DFT results

| Compound | Symmetry | System | Theory | Remark | Result |
|---|---|---|---|---|---|
| NaInGe2O6 | C2/c | P substituting for O (2-fold site), 1 in 24 | PBEsol | - | total spin magnetic moment of the cell 1 Bohr magnetons; maximum spin magnetic moment on a single atom 0.395 Bohr magnetons |
| NbWTe4 | P-3m1, No. 164 | W-site In, sublattice concentration 1/6 | rVV10 | - | electronic DOS in a window of about ±0.4 eV centered on the Fermi energy 0.700 states/eV per atom |
| HfPd2Au | P4/mmm, No. 123 | - | r2SCAN | - | a 3.447 Å; c lattice constant 5.707 Å; mass density 14.40 g/cc; avg. NN distance rNN 2.820 Å; smallest interatomic separation 2.816 Å |
| Mg2Zn3S5 | Imm2 | neutral S interstitial, 30-atom cell | HSE06 | - | computed widest band gap in the vicinity of the Fermi level 3.426 eV; computed electronic gap between occupied and empty levels 3.426 eV |
| PdCuZnAl | P4mm, No. 99 | neutral Al-on-Pd antisite, supercell of 32 atoms | HSE06 | - | electronic DOS in a window of about ±0.4 eV centered on the Fermi energy 0.226 states/eV per atom |
| Rh3InGaS2 | R-3m, No. 166 | - | r2SCAN | - | average volume per atom 16.9 Å^3/atom |
| Li2TlAsI6 | R-3, No. 148 | (11-20) facet, 10.8 Å thick layer | HSE12s | - | electron affinity χ 4.12 eV |
| WC-type HfS | - | (11-20) facet, 11.7 Å thick layer | TASK | - | electronic DOS in a window of about ±0.2 eV centered on the Fermi energy 0.350 states/eV per atom |
| PtFeO2 | - | (11-20)-oriented film, thickness t ≈ 8 Å (ordered-cell indices), Cr substitution at the outermost Fe sites | r2SCAN | doubtful | work function 4.15 eV |
| Nb14VPt | P4/mmm, No. 123 | - | PBEsol | - | electronic DOS in a window of about ±0.4 eV centered on the Fermi energy 1.048 states/eV per atom |
| Ag6Al | R-3, No. 148 | (11-20) facet, 11.3 Å thick layer | LDA | doubtful: it includes the strain energy of another functional's geometry | γ_surf 1.33 J m-2 |
| In2Sn7 | P-31m, No. 162 | (10-10) facet, 14.8 Å thick layer | r2SCAN | - | γ_surf 0.34 J m-2 |
| BaAg5Zn2 | Immm, No. 71 | (010) facet, 11.4 Å thick layer | HSE06 | doubtful: it includes the strain energy of another functional's geometry | γ_surf 0.67 J m-2 |
| BNbO4 | F-43m, No. 216 | - | PBEsol | - | Voigt–Reuss–Hill shear modulus 35.00 GPa; Young's modulus E in the Hill approximation 96.54 GPa; stiffness matrix element C11 165.1 GPa; stiffness matrix element C12 117.0 GPa; stiffness matrix element C44 45.00 GPa |
| Ba2CuF6 | Cmce, No. 64 | - | PBEsol+DMFT | - | largest paramagnetic-state d-shell local moment at long times 0.946 Bohr magnetons; maximum instantaneous local moment of a d shell 0.976 Bohr magnetons |
| Ti3Pt5Ag4 | Cm, No. 8 | - | LDA | - | electronic DOS in a window of about ±0.4 eV centered on the Fermi energy 0.779 states/eV per atom |
| Nb3VGa2C2 | P3m1, No. 156 | - | PBEsol | - | softest optical mode frequency at q = 0 (negative if unstable) 86.82 cm⁻¹ |
| C54 TiGe2 | Fddd | (010) surface, 4.3 Å film | PBEsol | - | work function 4.67 eV |
| GeSi11 | C222, No. 21 | neutral Li at an interstitial site, 24-site supercell, μ_Ge at the Ge-rich limit | LAK | doubtful: it includes the strain energy of another functional's geometry | formation enthalpy 0.78 eV |
| Sr2Pd | I4/mcm, No. 140 | (100) facet, 14.9 Å thick layer | SCAN+rVV10 | doubtful | electronic DOS in a window of about ±0.2 eV centered on the Fermi energy 0.419 states/eV per atom |
| Hf3S2SeTe3 | R3, No. 146 | 2D form, 1L | optB88-vdW | doubtful: the gap is so narrow that the bands may be crossed or inverted | computed VBM–CBM gap 0.11 eV |
| Bi2Si3O9 | P63/m | Ge substituting for O (next to 2 Si), 1 in 18 | SevenNet-0 (machine-learned potential) | doubtful | substitution energy 6.59 eV |
| Hf4NbN4 | I4/m | (001) surface, 4.5 Å film | HSE06 | doubtful: it includes the strain energy of another functional's geometry | γ_surf 1.80 J m-2 |
| Ta4CN3 | P-6m2, No. 187 | (11-20) facet, 5.9 Å thick layer | r2SCAN | - | γ_surf 3.20 J m-2 |
| Mg3ZnAg2F10 | Cm, No. 8 | - | HSE06 | - | computed VBM–CBM gap 4.08 eV |
| CaZnIn | Pnma, No. 62 | - | PBEsol | - | electronic DOS in a window of about ±0.4 eV centered on the Fermi energy 0.421 states/eV per atom |
| Y2Co2Ga | C2/m | Pb substituting for Ga, 1 in 6 | r2SCAN | - | electronic DOS in a window of about ±0.4 eV centered on the Fermi energy 0.703 states/eV per atom; DOS spin polarization near EF -22.73 %; maximum spin magnetic moment on a single atom 1.354 Bohr magnetons |
| Co3PdNi2 | P-6m2 | - | vdW-DF2 | doubtful: it includes the strain energy of another functional's geometry | E_form 0.15 eV per atom |
| 211 MAX phase Nb2AlC | - | Al-site Fe, 12.5% Fe doping | PBEsol | doubtful | total spin magnetic moment of the cell 2.841 Bohr magnetons |
| BaNbRhAs2 | I-4m2 | - | WC | doubtful: it includes the strain energy of another functional's geometry | E_form -0.83 eV per atom |
| InAl2Ga2BP6 | Cm, No. 8 | - | HSE06 | - | E_mix (ref. InGa4BP6 and InAl4BP6, both Cm) -0.615 meV/atom |
| Sc2InN | P63/mmc, No. 194 | - | PET-MAD-S 1.6 (machine-learned potential) | - | average volume per atom 17.0 Å^3/atom |